DFT results

Crystal & Space group & Case & Theory & Remark & Result \\
\hline
elementary step WF$_{6}$* + Zn* → WF$_{5}$* + ZnF* on W(110) & - & - & rev-vdW-DF2 & this method puts whole depositions too far uphill; an adsorbed state has a lower form, perhaps behind a barrier & reaction energy (each species adsorbed separately) -1.72 eV \\
aniline adsorbed on bare tetragonal SrTiO3(001), SrO-ended & - & coverage 0.83 per nm², intact & rev-vdW-DF2//r2SCAN+rVV10 & the real surface's reconstruction is left out & adsorption energy (negative if bound) -0.85 eV \\
2H-MoS2 (P63/mmc) with N on 2.08% of the S sites (7.7×10²⁰ cm⁻³) & - & bulk layered crystal, periodic array of neutral dopants, at the undoped r2SCAN+rVV10 lattice, no spin-orbit coupling & LAK on r2SCAN+rVV10 geometries & not checked against measurements & shift on doping of the lowest level into which the conduction band edge splits 0.042 eV; spectral weight of the lowest level into which the conduction band edge splits 84 %; shift on doping of the second-lowest level into which the conduction band edge splits 0.192 eV; spectral weight of the second-lowest level into which the conduction band edge splits 10 % \\
amorphous indium-gallium oxide (1:2 In:Ga) & - & O atom (bonded to 1 In and 2 Ga at 1.87 to 2.23 Å), defect-free, quenched sample 7 & HSE06 on r2SCAN geometries & such values missed their lab check; a learned potential made the glass & quadrupole coupling C_Q of ¹⁷O 5.66 MHz \\
V$_{2}$N (divanadium nitride) & P$\bar{3}$1m, no. 162 & O interstitial defect, most stable site, O taken from H2O with release of H2 & r2SCAN+rVV10 on rescaled r2SCAN geometries & not checked against measurements & solution energy (without zero-point energy) -0.04 eV; solution energy (with zero-point energy from r2SCAN) -0.25 eV \\
4H-silicon carbide & - & Ga on the Si site paired with interstitial C, 4H polytype, charge 0, spin 1/2, on the quasi-cubic site of Si, about Cs symmetry, nucleus: C with 3 Si at 1.85 to 1.86 Å and 1 Ga at 1.96 Å, 2.86 Å from the atom with the most spin, mean of 2 alike & HSE06 & - & principal ¹³C hyperfine value (smallest in size) 6.99 MHz; principal ¹³C hyperfine value (middle in size) 7.25 MHz; principal ¹³C hyperfine value (largest in size) 10.6 MHz; core-polarization part of the isotropic ¹³C hyperfine coupling -0.53 MHz \\
near-interface V_N–H defect in the Al$_{2}$SiO$_{5}$/GaN(0001) stack & - & 1.5 Å into the GaN from interface 1, the Ga face, (0001), of GaN against Al2SiO5 & HSE06 & one site in one model; the passivant doesn't stay bonded at the defect; includes a wider rearrangement of the stack; its depth differs with its charge; this method missed its lab check & transition level above valence band of GaN (+4/+2) 1.80 eV; transition level above valence band of GaN (+2/0) 2.64 eV \\
amorphous InGaZnO$_{4}$ with an amorphous SiO$_{2}$ overlayer (model #2) & - & Ga vacancy with added H (charge 0; 1.3 Å into the amorphous InGaZnO4 from the interface; nearest its centre are O at 0.9 Å, H at 1.1 Å and In at 1.6 Å) in a stack & PBEsol on HSE06 geometries & atoms' shifts narrowly missed their lab check; one small model of the interface; includes a wider rearrangement of the stack; atoms move off their sites & initial-state O 1s binding-energy shift caused by the defect (one atom 0.9 Å from the defect's centre) 0.07 eV; initial-state In 3d binding-energy shift caused by the defect (one atom 1.6 Å from the defect's centre) -0.55 eV; initial-state O 1s binding-energy shift caused by the defect (one atom 2.4 Å from the defect's centre) 0.39 eV; initial-state O 1s binding-energy shift caused by the defect (one atom 2.5 Å from the defect's centre) -0.06 eV; initial-state O 1s binding-energy shift caused by the defect (one atom 2.6 Å from the defect's centre) 0.06 eV; initial-state Zn 2p binding-energy shift caused by the defect (one atom 2.9 Å from the defect's centre, the lower in value of 2 sorts there) -0.61 eV \\
a shorted capacitor of wurtzite Al0.67Sc0.33N (0001) between Ti-ended TiN(111) electrodes & - & 8 cation planes thick, ordered alloy with zigzag chains of the rarer cation, rock-salt TiN strained to fit the film, single domain, with Si in place of all the outermost cations at its top interface, polarized toward the top interface & PBEsol on r2SCAN+rVV10 geometries & not checked against measurements; the electrode is strained by up to 5.6% & shift of the top interface's electron barrier from the stoichiometric interface's 0.08 eV \\
amorphous SiO2 with 4.1 OH per nm² & - & band of the bend of OH bonded to Si (the highest in wavenumber of 3 such; one mode per cell) at the reacting site before the step O-H* + Si(nPr)(OMe)3 → O-Si(OMe)3* + C3H8, 1.5 nm² cell & PBEsol & not checked against measurements; one small patch, and a learned potential made the glass & infrared intensity (per cell, field normal to the surface) 21 km/mol \\
2H-MoS2 & P63/mmc & Cl on S's site next to N on S's site, 2H polytype, at the measured lattice, charge 0, C3v symmetry, atom: the defect's N, with 3 Mo as neighbours & r²SCAN & - & on-site force constant (stiffest axis, with all other atoms held) 16.9 eV/Å²; on-site force constant (middle axis, with all other atoms held) 16.6 eV/Å²; on-site force constant (softest axis, with all other atoms held) 14.7 eV/Å² \\
amorphous In-Ga-Zn oxide (In:Ga:Zn = 2:1:2) & - & O atom (bonded to 2 In, 1 Ga and 1 Zn; 2.26 Å from the defect) at an O vacancy (charge +2; the missing O was bonded to 2 In, 1 Ga and 1 Zn; nearest metals Ga at 1.6 Å, Zn at 1.9 Å, In at 2.5 Å, In at 2.7 Å and In at 3.3 Å) & LAK on r2SCAN geometries & such values missed their lab check; a learned potential made the glass; includes a lasting rearrangement of the glass; the sign means little, as η is near 1 & quadrupole coupling C_Q of ¹⁷O -3.39 MHz \\
reduction of [VO$_{2}$F$_{2}$(OH)]²⁻ by e⁻ and H⁺ to [VOF$_{2}$(OH)$_{2}$]²⁻ in water & - & - & r2SCAN-D4/SMD//B3LYP-D4 with 12 explicit outer waters & the method's mean absolute error on like measurements is 0.30 V & standard reduction potential vs SHE 0.28 V \\
(2×1) reconstruction of clean Si(001) & - & band of the Si-H stretch of SiH bonded to two Cl and Ge (one mode per cell) at the reacting site after the step SiH2Cl2(g) → SiHCl2* + H* (at the two atoms of one dimer (bare Ge and bare Ge)), 2.4 nm² cell & rev-vdW-DF2 & not checked against measurements; the product may have lower forms & infrared intensity (per cell, field normal to the surface) 0.1 km/mol \\
uncovered β-Ga$_{2}$O$_{3}$ (010) surface & - & ordered monolayer of the alcohol C8H18O (R-OH → RO* + H*, R = octyl, H* on a surface anion), 2.91 molecules per nm², 2 per cell & optB88-vdW on rev-vdW-DF2 geometries & not checked against measurements; the uncoated surface has a lower, rebuilt form; includes a rearrangement of the surface & reaction energy per molecule (from the uncoated surface and the gas, negative if favourable) -2.81 eV \\
alpha-aluminium oxide & R$\bar{3}$c, no. 167 & Ga on the Al site paired with Ge on the Al site, charge 0, spin 1/2, about C3 symmetry, nucleus: Al with 6 O at 1.84 to 1.98 Å, 3.59 Å from the atom with the most spin, mean of 3 alike & r2SCAN on HSE06 geometries & this charge is never the stable one & quadrupole coupling eQVzz/h of ²⁷Al 2.26 MHz; net spin on the atom (in its Voronoi cell) 0.002 electrons \\